DFT results

compound  symmetry  system  functional  remark  result
Mg3Cd2S2Te3  R3m, rhombohedral  +2% biaxial strain parallel to (0001), zero out-of-plane strain  HSE06  -  average nearest-neighbor distance 2.683 Å; d_min(Te–first shell) 2.777 Å; longest Te–neighbour distance in the first coordination sphere 2.824 Å
GeSi3C3Sn  Cm, monoclinic  +1% biaxial strain parallel to (010), zero out-of-plane strain  r2SCAN  -  average nearest-neighbor distance 2.010 Å; d_min(Ge–first shell) 2.267 Å; longest Ge–neighbour distance in the first coordination sphere 2.450 Å
ZnPd5As  P4/mmm, tetragonal  in the unit cell of Pd5ZnP  r2SCAN  -  average nearest-neighbor distance 2.532 Å; mean distance between the arsenic site and the 8 closest atoms 2.456 Å
Pt2Hf3SSe9  P3m1, trigonal  in the unit cell of Hf3Zr2SSe9  r2SCAN+rVV10  -  average nearest-neighbor distance 2.599 Å; mean distance between the platinum site and the 6 closest atoms 2.524 Å
Mg2Hg2S3Se  P3m1  on the lattice of Mg2Cd2S3Se  HSE06  -  average nearest-neighbor distance 2.504 Å; mean distance between the mercury site and the 4 closest atoms 2.577 Å
TaRu3  I4/mmm  on the lattice of WRu3  r2SCAN  -  average nearest-neighbor distance 2.707 Å; mean distance between the tantalum site and the 12 closest atoms 2.712 Å
Ti2Au3Ag  P4mm  on the lattice of Sc2Au3Ag  PBEsol  -  average nearest-neighbor distance 2.849 Å; mean distance between the titanium site and the 10 closest atoms 2.878 Å
ZrAgRb2OF5  I4mm, tetragonal  in the unit cell of Rb2NaZrOF5  r2SCAN  -  average nearest-neighbor distance 2.230 Å; mean distance between the silver site and the 6 closest atoms 2.335 Å
PtKO6I  P312, trigonal  +1.5% biaxial strain parallel to (11-20), zero out-of-plane strain  r2SCAN  -  average nearest-neighbor distance 2.023 Å; d_min(I–first shell) 1.917 Å; longest I–neighbour distance in the first coordination sphere 1.919 Å
BaSe2 (barium diselenide)  I4/mcm, tetragonal  in the unit cell of CaSe2  HSE06  -  average nearest-neighbor distance 2.568 Å; mean distance between the barium site and the 8 closest atoms 3.092 Å
Y3SiC  Pm-3m, cubic  in the unit cell of Sc3SiC  PBEsol  -  average nearest-neighbor distance 2.374 Å; mean distance between the yttrium site and the 2 closest atoms 2.192 Å
GaPdRuTi  I-4m2, tetragonal  in the unit cell of ZrRuPdGa  r2SCAN  -  average nearest-neighbor distance 2.756 Å; mean distance between the titanium site and the 12 closest atoms 2.836 Å
SrHfO3 (strontium hafnate)  R3c, rhombohedral  in the unit cell of SrTiO3  PBEsol  -  average nearest-neighbor distance 2.059 Å; mean distance between the hafnium site and the 6 closest atoms 1.991 Å
TaZrSeTe3  P3m1, trigonal  +1% biaxial strain parallel to (0001), zero out-of-plane strain  r2SCAN+D3(BJ)  -  average nearest-neighbor distance 2.781 Å; d_min(Zr–first shell) 2.677 Å; longest Zr–neighbour distance in the first coordination sphere 2.898 Å
Pb6S3SeTe2  C2/m, monoclinic  +3.6% [010]/[100] shear strain  HSE06  -  average nearest-neighbor distance 2.995 Å; d_min(Te–first shell) 3.157 Å; longest Te–neighbour distance in the first coordination sphere 3.281 Å
Y4AsS3  I4/mmm  on the lattice of Y4SbS3  r2SCAN  -  average nearest-neighbor distance 2.847 Å; mean distance between the arsenic site and the 6 closest atoms 2.863 Å
CoGaLa2O6  R-3, rhombohedral  in the unit cell of La2InGaO6  HSE06  -  average nearest-neighbor distance 2.120 Å; mean distance between the cobalt site and the 6 closest atoms 2.057 Å
1T-titanium diselenide  -  +4.5% [1-100]/[0001] shear strain  r2SCAN+D3(BJ)  -  average nearest-neighbor distance 2.543 Å; d_min(Ti–first shell) 2.543 Å; longest Ti–neighbour distance in the first coordination sphere 2.548 Å
TiW3  Fm-3m, cubic  in the unit cell of W3Mo  r2SCAN  -  average nearest-neighbor distance 2.740 Å; mean distance between the titanium site and the 8 closest atoms 2.740 Å
TlSbTeO6  P312, trigonal  +2% biaxial strain parallel to (0001), zero out-of-plane strain  r2SCAN  -  average nearest-neighbor distance 2.073 Å; d_min(Te–first shell) 1.960 Å; longest Te–neighbour distance in the first coordination sphere 1.960 Å
AuCsSe3  C2/c, monoclinic  +2.4% [001]/[010] shear strain  PBEsol  -  average nearest-neighbor distance 2.638 Å; d_min(Cs–first shell) 3.499 Å; longest Cs–neighbour distance in the first coordination sphere 3.835 Å
MgCaLi2Br4Cl2  P1, triclinic  uniaxial strain ∥ [010]: +2%, transverse dimensions constant  r2SCAN  -  average nearest-neighbor distance 2.570 Å; d_min(Ca–first shell) 2.714 Å; longest Ca–neighbour distance in the first coordination sphere 2.940 Å
TaZrSi  P-62m, hexagonal  in the unit cell of ZrMoSi  r2SCAN  -  average nearest-neighbor distance 2.639 Å; mean distance between the tantalum site and the 4 closest atoms 2.593 Å
AlCuRu2  Pmmm, orthorhombic  in the unit cell of Pt2CuAl  r2SCAN  -  average nearest-neighbor distance 2.631 Å; mean distance between the ruthenium site and the 12 closest atoms 2.702 Å
InTlCs2Cl4  P2/m, monoclinic  in the unit cell of Cs2TlInBr4  HSE06  -  average nearest-neighbor distance 3.476 Å; mean distance between the chlorine site and the 6 closest atoms 3.521 Å
Au5Pt3  R-3m, rhombohedral  -  r2SCAN  doubtful: two programs disagree under PBEsol  average nearest-neighbor distance 2.838 Å; length of lattice vector c 14.28 Å
palmierite-type Ba3P2O8  -  +6.75% [1-100]/[11-20] shear strain  r2SCAN  -  average nearest-neighbor distance 1.805 Å; d_min(P–first shell) 1.536 Å; longest P–neighbour distance in the first coordination sphere 1.555 Å
chalcostibite CuSbS2  Pnma  +1% uniaxial strain along [001], other dimensions held  r2SCAN  -  average nearest-neighbor distance 2.328 Å; d_min(Sb–first shell) 2.435 Å; longest Sb–neighbour distance in the first coordination sphere 2.586 Å
PtSe2 (platinum diselenide)  Fd-3m, cubic  in the unit cell of PtS2  r2SCAN  -  average nearest-neighbor distance 2.476 Å; mean distance between the selenium site and the 3 closest atoms 2.476 Å
15R-zinc(II) sulfide  R3m, rhombohedral  uniaxial strain ∥ [11-20]: +3.6%, transverse dimensions constant  r2SCAN  -  average nearest-neighbor distance 2.354 Å; d_min(S–first shell) 2.352 Å; longest S–neighbour distance in the first coordination sphere 2.372 Å
ordered Mg0.5Zn0.5O  P-3m1, trigonal  uniaxial strain ∥ [0001]: +1%, transverse dimensions constant  r2SCAN  -  average nearest-neighbor distance 2.120 Å; d_min(O–first shell) 2.101 Å; longest O–neighbour distance in the first coordination sphere 2.148 Å
Ga2Rh2Ge  P-3m1, trigonal  in the unit cell of Co2Ga2Ge  r2SCAN  -  average nearest-neighbor distance 2.372 Å; mean distance between the rhodium site and the 11 closest atoms 2.529 Å